1. La6GePb2 (Amm2): PBEsol average volume per atom 31.1 Å³ per atom
2. Pt7Ni (Fm-3m): HSEsol (remark: doubtful: the run may have ended in a false, metastable or unconverged electronic or spin state) average volume per atom 14.4 Å³ per atom